Computed values

When a (11-20)-oriented surface of PbSb2O6-type calcium metaantimonate (space group P-31m, no. 162) (film thickness 7.9 Å) is calculated with HSE06@PBE, the conduction band minimum below the vacuum level is 5.09 eV.

We ran HSEsol on a neutral Li vacancy (V_{Li}) (10-fold site) in Li6O2ClBr (space group P4/mmm, no. 123) (30 atoms per supercell) and found that its theoretical maximum gap around the Fermi energy is 5.038 eV, its theoretical HOMO-LUMO energy gap ΔEHL is 0.155 eV, its M_tot per cell is 1 μB and its maximum site-projected spin moment is 0.366 μB.

We ran PBE+D3(BJ) on a neutral S vacancy (V_{S}) in Hf3SSe5 (space group P3m1, no. 156) (36-atom supercell, referenced to the pure elements) and found that its defect formation energy is 4.39 eV.

We ran GFN1-xTB (tight binding) on Al5InAs3P3 (space group P1, no. 1) and found that its polycrystalline shear modulus in the Voigt-Reuss-Hill approximation is 28.71 GPa, its Young's modulus (Voigt–Reuss–Hill average) is 74.90 GPa, its ω_max(Γ) of the simulation cell is 418.9 cm⁻¹ and its mixing enthalpy with respect to Cm Al5InP6 and Cm Al5InAs6 is -26.52 meV atom⁻¹.

When a (010)-oriented surface of Mg4SeTe3 (space group Cm, no. 8) (film thickness 11.3 Å) is calculated with GGA-PBE, the conduction band minimum below the vacuum level is 3.38 eV.

We ran GGA-PBE on hexagonal gadolinium trichloride and found that its cell parameter a is 7.563 Å, its lattice constant c is 4.056 Å, its D_calc is 4.357 g/cm3, its mean nearest-neighbour distance is 2.814 Å and its closest atom–atom distance is 2.814 Å. Measurements on GdCl3 (P63/m) find a = 7.36, c = 4.11 Å (hexagonal) and a density of 4.52 g/cm³.

When LaYO3 (lanthanum yttriate) (space group P2_1/m, no. 11) is calculated with PBE0@PBE, the theoretical direct band gap is 6.705 eV.

When TaNbO5 (space group Pmn2_1, no. 31) is calculated with DFT-LDA, the cell parameter a is 3.811 Å, the b-axis lattice constant is 3.868 Å, the lattice constant c is 12.90 Å, the D_calc is 6.179 g/cm3, the mean nearest-neighbour distance is 1.886 Å and the closest atom–atom distance is 1.813 Å.

When HgZnS2 (space group R3m, no. 160) is calculated with r2SCAN meta-GGA, the directionally averaged hole effective mass (harmonic mean) is 0.261 m_0.

When a (100)-oriented surface of Ru2CuAl6 (space group C2/m, no. 12) (film thickness 12.5 Å) is calculated with WC (remark: doubtful: it includes the strain energy of another functional's geometry), the surface energy σ is 1.76 J/m2.

When Sb substituting for Te (next to 3 Sc) in Sc2Ge2Te5 (space group P-3m1) (1 in 20) is calculated with DFT-LDA, the theoretical maximum gap around the Fermi energy is 0.421 eV and the theoretical HOMO-LUMO energy gap ΔEHL is 0.000 eV.

When a (11-20)-oriented surface of SrMg2N2 (space group P-3m1, no. 164) (film thickness 7.3 Å) is calculated with rSCAN (remark: doubtful: it includes the strain energy of another functional's geometry), the surface energy σ is 1.43 J/m2.